According to r2SCAN+rVV10, a surface Hf atom (bonded to 6 O, and to O of the adsorbate; 3.3 Å below the adsorbate-free surface's top heavy atom; one of 2 alike) beside intact adsorbed Ti(OMe)4 on OH-terminated amorphous HfO<sub>2</sub> (6.7 OH nm⁻²) (adsorbate coverage of 0.84 per nm²) (remark: one small patch, and a learned potential made the glass; a bond of the surface opens) has a shortest Hf–O bond length of 2.05 Å, a distance from Hf to its farthest bonded O neighbor of 2.19 Å and an interatomic distance of the Hf-O bond (substrate to adsorbate) of 2.20 Å.
According to PBEsol on HSE06 geometries, a pair made of vanadium replacing silicon and chlorine replacing carbon in 4H-silicon carbide [#186] (4H polytype, charge 0, spin 1, on the quasi-cubic site of C and the quasi-cubic site of Si, about Cs symmetry, nucleus: Si with 4 C at 1.84 to 1.90 Å, 3.17 Å from the atom with the most spin, mean of 2 alike) has a Voronoi spin population of the atom of 0.010 electrons.
At the r2SCAN+rVV10 level, a C atom (in C6H18ClSb2Si2; bonded to 3 H and Si; one of 6 alike) of the adsorbed product of the step O-SbCl2* + Sb(SiMe3)3 → O-SbCl(Sb(SiMe3)2)* + SiMe3Cl (earlier: SbCl3 binds at O-H and loses Cl as HCl) on (101) face of alpha-cristobalite SiO<sub>2</sub> carrying 4.9 hydroxyls per square nanometre as single silanols (adsorbate coverage of 0.61 per nm²) (remark: the product may have lower forms) shows a C–H bond length of 1.09 Å, a C–Si bond length of 1.87 Å and a height relative to the topmost heavy atom of the surface before adsorption of 4.3 Å.
At the rev-vdW-DF2 level, the band of the Si-N stretch of NH2 bonded to Si (2 modes per cell) at the reacting site before the step N-H* + SiMe3Cl → N-SiMe3* + HCl on β-Si<sub>3</sub>N<sub>4</sub>(0001) surface terminated with 6.0 NH<sub>2</sub> and 6.0 NH per nm² (cell area 1.5 nm²) (remark: not checked against measurements) shows an integrated IR absorption intensity per cell, polarised along the surface normal of 40 km/mol.
At the DFT-PBEsol level, B1-phase ZnO with Na occupying 16.7% and In occupying 16.7% of cation sites (fully relaxed, single Zn<sub>32</sub>Na<sub>8</sub>In<sub>8</sub>O<sub>48</sub> SQS) (remark: not checked against measurements) shows a lattice parameter a of 4.382 Å.
According to LDA on r2SCAN+rVV10 geometries, a freestanding anatase-phase (I41/amd) TiO<sub>2</sub> nanosheet with (101) faces and 6 cation layers (dopants in the surface cation layer: 1 Hf for Ti in a bare 2×1 cell of 39 Å²) (remark: not checked against measurements) has a solution energy (taking up monoclinic HfO2 and giving off rutile TiO2) of 0.437 eV per Hf and a Δ(E<sub>vac</sub>,near − E<sub>vac</sub>,far) on doping (faces near to and far from the dopants) of 0.14 eV.
At the harmonic transition-state theory on optB88-vdW//rev-vdW-DF2 level, the splitting of surface-bound (CH<sub>3</sub>)<sub>3</sub>CNH<sub>2</sub> into surface-bound CH<sub>3</sub>C(CH<sub>2</sub>)(CH<sub>3</sub>)NH<sub>2</sub> and H on the ruthenium (0001) surface already carrying 1.9 cyclopentadienyl ligands per square nanometer (surface cell area 1.59 nm²) (remark: the same calculation in rev-vdW-DF2 missed its lab check on clean surfaces' barriers; may be too fast, as any rise to the separated fragments isn't counted) shows a lg(k<sub>fwd</sub>/s⁻¹) at 200 °C of 5.3, a lg(k<sub>fwd</sub>/s⁻¹) at 300 °C of 6.5 and a lg(k<sub>fwd</sub>/s⁻¹) at 400 °C of 7.3.
According to DD-PBE0 on r2SCAN geometries, interstitial Ag in OH-containing a-SiO<sub>2</sub> at one OH group per six Si (charge q = +1, E<sub>F</sub> − E<sub>VBM</sub> = E<sub>g</sub>/2, mean of the per-cell minimum-energy sites) (remark: not checked against measurements; the glass is a bond-switching model) has a dissolution energy with respect to a free Ag atom of -1.96 eV.
According to optB88-vdW//rev-vdW-DF2, the reaction SiH2Cl2* → SiH2Cl* + Cl* on Si-terminated PtSi(011) (axes b < a < c) precovered with 6.3 Cl per nm² (surface cell area 1.58 nm²) (remark: the same calculation in rev-vdW-DF2 missed its lab check on clean surfaces' barriers; the barrier may be too high, as the path starts above the reactants' lowest state; the surface itself rearranges; the layer rearranges into a higher form than its reference, and a lower one may exist) has an E<sub>TS</sub> − E(gas-phase reactant) of 1.92 eV.
At the DFT-HSE06 level, C on O's site next to S on O's site in β-Ga2O3 [C2/m] (in its lowest form at each charge) (remark: not checked against measurements) shows a lowest principal elastic dipole moment at charge 0 (positive sign: defect expands the lattice) of 8.1 eV, an intermediate eigenvalue of the elastic dipole tensor in charge state 0 (positive for lattice expansion) of 19.5 eV and a largest eigenvalue of the defect force-dipole tensor at charge 0 (positive when the defect expands the lattice) of 24.1 eV.
According to rev-vdW-DF2, Al(CH<sub>3</sub>)<sub>3</sub> adsorbed on the Al/Ru termination of RuAl(110) (remark: this method missed its lab check) has an E<sub>ads</sub> (negative if bound) of -1.85 eV and a formation energy, ΔE<sub>form</sub>, using solid Al, CH<sub>4</sub> gas and H<sub>2</sub> gas as references of 0.16 eV.
At the DFT-r2SCAN level, an In atom (bonded to 6 O and 1 H; to 6 O without the defect; 2.37 Å from the defect) at an O vacancy holding one H (charge -1; as H on metal; the missing O was bonded to 2 In and 1 Ga; nearest metals Ga at 1.7 Å, In at 1.8 Å, In at 2.2 Å, Ga at 3.1 Å and Ga at 3.4 Å) in amorphous In-Ga-Zn oxide (In:Ga:Zn = 3:2:1) (remark: such values missed their lab check, which had only other elements; a learned potential made the glass; it may ionize in a larger cell; metals trap two of the electrons, and in HSE06 such forms are almost never as stable as charge +1) shows a C_Q(¹¹⁵In) of -299 MHz and an asymmetry parameter η of the electric field gradient tensor of 0.82.
According to LDA on r2SCAN+rVV10 geometries, a free-standing (101) slab of tetragonal (P42/nmc) ZrO<sub>2</sub> with 6 cation layers (bare slab with 2 In replacing Zr in the second cation layer and 1 oxygen vacancy per 45 Å² in-plane cell, indices in the 3.6 × 3.6 × 5.2 Å basis) (remark: the same calculation in r2SCAN+rVV10 missed its lab check; the doped film is only metastable with the dopants in the middle; includes a rearrangement of a face with the dopants in the middle) has an In segregation energy relative to the film centre, negative when favourable of -0.418 eV per In.
At the LAK on r2SCAN geometries level, GaSb (F-43m) with Si on 1.56% of the Sb sites (2.7×10²⁰ cm⁻³) (periodic array of neutral dopants, at the undoped r2SCAN+rVV10 lattice, no spin-orbit coupling) (remark: the same calculation in HSE06 missed its lab check) shows a calculated doping-induced change in the separation of the host-like conduction and valence band edges of -0.005 eV.
According to r2SCAN ΔSCF, a Zn atom (neighbours O at 1.93, 1.98 and 2.04 Å; H at 1.70 Å; nearest metal In at 2.88 Å; 1.7 Å from the defect) at an O vacancy holding one H (charge -1; as H on metal; the missing O was bonded to 2 In, 1 Ga and 1 Zn; nearest metals In at 1.7 Å, Zn at 2.2 Å, Ga at 2.3 Å, In at 3.1 Å and Ga at 3.4 Å) in a-InGaZnO (In:Ga:Zn = 2:3:1) (remark: not checked against measurements; a learned potential made the glass; it may ionize in a larger cell; metals trap two of the electrons, and in HSE06 such forms are almost never as stable as charge +1; without the cell's charged background, about 0.2 eV higher per unit of positive charge) has a ΔBE(Zn 2p) relative to the Zn mean in the defect-free film of -0.23 eV.
According to HISS, an O vacancy near the interface of orthorhombic HfO2(100) on amorphous SiO2 (0.4 Å into the orthorhombic HfO2 from interface 2, at a site bonded to 2 Hf) (remark: one site in one model; the same calculation in HSE06 missed its lab check) has a position of the +2/0 level above the valence-band top of orthorhombic HfO<sub>2</sub> of 5.29 eV and a position of the 0/-2 level above the valence-band top of orthorhombic HfO<sub>2</sub> of 6.09 eV.